DFT results

Formula & Symmetry & Method & Result \\
\hline
MnPtIrO6 & P-31c & r2SCAN+U & calculated Eg (insulating spin channel) 2.41 eV \\
CsTlSeO4 & I-4 & r2SCAN+rVV10 & conduction-band effective mass 2.10 m0 \\
Zr4Ru2N & Fd-3m & r²SCAN & shear modulus of elasticity 84.0 GPa; modulus of elasticity in tension 219 GPa; ν 0.30; crystal density 8.17 g/cm³; bulk modulus B 186 GPa; universal anisotropy 0.00 \\
Yb2SnNbO6 & C2/m & r²SCAN & electric field gradient Vzz at Sn 15.5 ×10²¹ V/m²; Sn quadrupolar asymmetry parameter ηQ 0.48; electric field gradient Vzz at Nb -6.88 ×10²¹ V/m²; Nb quadrupolar asymmetry parameter ηQ 0.69; abs(CQ) for Nb 53.2 MHz; Nb NQR frequency ν_NQR (highest line) 8.52 MHz \\